First-principles data

Crystal & Space group & Method & Remark & Energy of mixing ΔE_mix (reference states: AgHgTeI and AuHgTeI, both in space group Pmma) [meV/atom] \\
\hline
AgAuHg2Te2I2 & Pmc21 & PET-OMAD-S (machine-learned potential) & doubtful: the cell and its end members may not have kept one structure & -5.863 \\
Ag3AuHg4Te4I4 & Pm & r²SCAN & doubtful: it includes the strain energy of another functional's geometry & 3.540 \\
AgAu3Hg4Te4I4 & Pm, no. 6 & r²SCAN & doubtful: it includes the strain energy of another functional's geometry & 5.544 \\